First-principles data

tetragonal PdAu2Zn (I-4m2) by MACE-MPA-0 (machine-learned potential) => lowest ω_opt(Γ) (< 0 if imaginary) 78.26 cm^-1